bare Cu(111) surface, ordered monolayer of the phosphonic acid C6H6F9O3P (R-PO(OH)2 → RPO3H* + ½ H2, R = 1H,1H,2H,2H-perfluorohexyl), molecular coverage 3.64 nm⁻², 2 per periodic cell by rev-vdW-DF2 (remark: this kind of calculation missed its lab check; such changes were mostly too negative) => change in work function on coating 0.42 eV
hydroxyl-terminated α-Al2O3(0001) (bridging OH, 15.3 nm⁻²), ordered monolayer of the silanetriol C11H26O3Si (O-H* + R-Si(OH)3 → O-Si(OH)2R* + H2O, R = undecyl), molecular coverage 5.11 nm⁻², 1 per periodic cell by optB88-vdW on rev-vdW-DF2 geometries (remark: this kind of calculation missed its lab check; such changes were mostly too negative; the silanes aren't cross-linked) => change in work function on coating (the step in the vacuum level, with no band bending) 0.95 eV